crystal & symmetry & theory & result \\
\hline
Ca2IrO4 & Pbca & r2SCAN meta-GGA & me* 10.00 m0 \\
Ta4IrC2 & Cmcm & r2SCAN meta-GGA & avg. Bader charge (Ta) 1.52 e; avg. Bader charge (Ir) -1.99 e; avg. Bader charge (C) -2.05 e \\
Cs2KPuBr6 & Fm-3m & HSE06 hybrid DFT & computed direct gap Eg^dir 3.61 eV \\
H4N2SO2 & Fdd2 & r²SCAN+rVV10 & effective electron mass in the a direction 0.51 m0; effective electron mass in the c direction 0.54 m0; electron effective mass along the b axis 0.55 m0 \\
Sr4Au5Zn2 & P2/m & r2SCAN meta-GGA & V/N 26.1 A^3/atom \\
Hf2MoAl & P4/mmm & r2SCAN meta-GGA & reflectance at 450 nm 54 %; reflectance at 550 nm 50 %; reflectance at 633 nm 48 %; reflectance at 650 nm 49 % \\
Cr2RhWO8 & Cmmm & r²SCAN+U & NN Cr–O separation 1.92 Å; NN W–O separation 1.92 Å; NN Rh–O separation 1.95 Å \\
Y2Rh2Al & Immm & r2SCAN meta-GGA & real relative permittivity (n² − k²) at 633 nm 1.5; imaginary permittivity ε″ at 633 nm 15 \\
BaIrGa3 & Imma & r2SCAN meta-GGA & mean interband ε″ (800–2500 nm) 20 \\
KNbI3Cl3 & R3m & r²SCAN+SOC & hole-band spin splitting 0.00 meV; valence-band spin-splitting coefficient α 0.07 eV Å; conduction-band spin splitting 0.00 meV; conduction-band spin-splitting coefficient α 0.06 eV Å \\
Y2TiAlN & P4/mmm & r2SCAN meta-GGA & magnitude of the N quadrupole coupling constant 1.30 MHz; N NQR frequency ν_NQR (highest line) 0.974 MHz \\
K3Y2NpS6 & C2/m & r²SCAN+rVV10 & hole mass along the b-axis 4.6 m0; mh at 4° to [100] 13 m0; hole effective mass mh* at 4° from the (001) normal 42 m0 \\